Computed values

Compound, Space group, Method, Remark, E_f [eV per atom]
Mg4GaSn, #123, r2SCAN, -, -0.17
BaMgAuGa2, #44, LDA, doubtful: it includes the strain energy of another functional's geometry, -0.54
Sr3Mg3In8, #71, PBEsol, -, -0.37
Ag3TeS3F, #160, PBEsol, -, -0.28
Mg2C, Fm-3m, PET-OMAD-S (machine-learned potential), -, 0.24
V3CrPt4, #139, PBEsol, doubtful, -0.50
ordered CsK0.5Rb0.5Te3, #8, PET-OMAD-S (machine-learned potential), -, -0.72
LaFeSi3, #107, PBEsol, -, -0.68
PtAu4Ag, #36, HSE06, doubtful: it includes the strain energy of another functional's geometry, -0.01
TiAu8, #139, r2SCAN, -, -0.11
Ti2CSb, P63/mmc, r²SCAN+SOC, doubtful: it includes the strain energy of another functional's geometry, -0.81
MnRu2As, #225, LDA, doubtful: it includes the strain energy of another functional's geometry, 0.01
IrPtTe6, #148, PBEsol, -, -0.23
SrCuBi, R3m, r2SCAN, -, -0.57
Ba2Sr3Pd, #71, SevenNet-0 (machine-learned potential), -, -0.27
CsScHgF6, #149, LDA, doubtful: it includes the strain energy of another functional's geometry, -3.01
Y2Ag2Mg2Ga, #8, PBEsol, -, -0.33
Sc2CoAl4Ge2, #139, LDA, doubtful: it includes the strain energy of another functional's geometry, -0.67
HgZn2S2Se, #160, vdW-DF3-opt1, doubtful: it includes the strain energy of another functional's geometry, -0.56
MnP-type molybdenum monoarsenide, -, HSE06, -, -0.30
ordered Cs0.5Rb0.5Ag3TeS, #8, LDA, doubtful: it includes the strain energy of another functional's geometry, -0.28
RuCu2Al3, P4/mmm, PET-OMat-S (machine-learned potential), -, -0.42
MgZr3, #166, PBEsol, -, 0.05
ordered Mg0.5Cd0.5Se, #8, r2SCAN, -, -1.11